* ordered CsSe0.5S0.5(1 0 -2) surface (P21/c): the study of adsorption in HSE06+D4 (starting from r2SCAN+rVV10's structures) CO adsorption energy (HSE06+D4) -0.24 eV
* Bi2TeBr(0001) surface (R-3m), slab: large: the study of adsorption in HSE06+D4 (starting from r2SCAN+rVV10's structures) CO adsorption energy (HSE06+D4) -0.09 eV
* zinc-blende ZnSe (F-43m), (100) surface, slab: large: the study of adsorption in HSE06+D4 (starting from r2SCAN's structures) CO adsorption energy (HSE06+D4) -0.25 eV
* Sn2TlBr5(1 0 1) surface (I4/mcm): the study of adsorption in HSE06+D4 (starting from r2SCAN+rVV10's structures) CO adsorption energy (HSE06+D4) -0.24 eV
* Zr2TiN (Immm), (103) surface: the study of adsorption in HSE06+D4 (starting from r2SCAN's structures) CO adsorption energy (HSE06+D4) -4.34 eV
* B4 zinc monoxide(11-20) surface, slab: large: the study of adsorption in HSE06+D4 (starting from r2SCAN's structures) CO adsorption energy (HSE06+D4) -0.52 eV
* AuMgEr(11-21) surface (P-62m): the study of adsorption in HSE06+D4 (starting from r2SCAN's structures) (remark: on one of two sides that nearly tie) CO adsorption energy (HSE06+D4) -1.61 eV, ΔΔE_ads(H − CO) with the D4-corrected HSE06 hybrid functional 0.54 eV
* Tl2HgSnTe4 (I-42m), (110) surface: the study of adsorption in HSE06+D4 (starting from r2SCAN+rVV10's structures) CO adsorption energy (HSE06+D4) -0.24 eV
* 3R-copper aluminum dioxide(01-12) surface: the study of adsorption in HSE06+D4 (starting from r2SCAN's structures) CO adsorption energy (HSE06+D4) -0.44 eV
* scheelite zirconium orthogermanate(0 0 1) surface: the study of adsorption in HSE06+D4 (starting from r2SCAN's structures) CO adsorption energy (HSE06+D4) -0.39 eV
* Mg3ZnTe4 (P-43m), (100) surface: the study of adsorption in HSE06+D4 (starting from r2SCAN's structures) CO adsorption energy (HSE06+D4) -0.40 eV
* thallium gallium ditelluride (TlGaTe2) (I4/mcm), (1 1 0) slab: the study of adsorption in HSE06+D4 (starting from r2SCAN+rVV10's structures) CO adsorption energy (HSE06+D4) -0.23 eV
* RhPdO2(01-12) surface (R-3m): the study of adsorption in HSE06+D4 (starting from r2SCAN's structures) CO adsorption energy (HSE06+D4) -1.84 eV
* SnLa2O(0 0 1) surface (P4/nmm): the study of adsorption in HSE06+D4 (starting from r2SCAN's structures) CO adsorption energy (HSE06+D4) -0.61 eV
* tetradymite-type Sb2Te2Se(0001) surface: the study of adsorption in HSE06+D4 (starting from r2SCAN+rVV10's structures) CO adsorption energy (HSE06+D4) -0.11 eV
* W4Nb(4 0 -1) surface (C2/m): the study of adsorption in HSE06+D4 (starting from r2SCAN's structures) CO adsorption energy (HSE06+D4) -2.83 eV